Calculated properties

crystal & symmetry & system & theory & remark & relative lowering of the 300 K lattice thermal conductivity [%] & increase in inverse thermal conductivity at room temperature [m K/kW] \\
\hline
3C-silicon carbide & F4̄3m & Ni-for-C substitution, neutral, defect concentration 1 × 10²⁰ cm⁻³ & HSE06 (partly with r²SCAN force constants) + T-matrix and Boltzmann transport & the same calculation in r2SCAN missed its lab check; may not be converged in the phonon mesh; from a small supercell, whose images affect the defect strongly & 74 & 5.3 \\